Simulation summary

* single Cl dopant replacing a host atom 4.6 Å under the Ru(10-10) surface: RPBE on rescaled rev-vdW-DF2 geometries (remark: the same calculation in rev-vdW-DF2 missed its lab check on pure metals) reaction energy for substituting Cl for Ru, consuming HCl(g) and yielding ½ H2(g) and Ru(s) 4.91 eV
* NiSi(111) slab with one Rh atom substituted at the Ni site 0.5 Å below its Ni/Si-terminated surface, cell edges b₀ < a₀ < c₀: RPBE on rescaled rev-vdW-DF2 geometries (remark: the same calculation in rev-vdW-DF2 missed its lab check on pure metals) Rh-on-Ni substitutional formation energy E_form with chemical potentials from the elemental solids (Ni ferromagnetic) -0.47 eV, E_segr from a like site at 4.0 Å depth to this site (negative if exothermic) 0.05 eV
* Ta in place of one Si atom in the top plane of the Si-terminated hexagonal MoSi2(10-11) surface: r²SCAN+rVV10 on rescaled rev-vdW-DF2 geometries (remark: the same calculation in rev-vdW-DF2 missed its lab check on pure metals) substitution energy of Ta for Si relative to bulk Ta and bulk Si 1.08 eV, E_segr from a like site at 4.5 Å depth to this site (negative if exothermic) -0.69 eV
* single C dopant replacing a host atom 1.8 Å under the Ir(100) surface, C shifts off the site during geometry optimization: BEEF-vdW on rescaled rev-vdW-DF2 geometries (remark: the same calculation in rev-vdW-DF2 missed its lab check on pure metals; the real surface reconstructs, unlike this one) ΔE_sub for C replacing Ir, with μ(C) = E(CH4, gas) − 2 E(H2, gas) and μ(Ir) = E(solid Ir) per atom 2.01 eV, E_segr from a like site at 3.8 Å depth to this site (negative if exothermic) -2.34 eV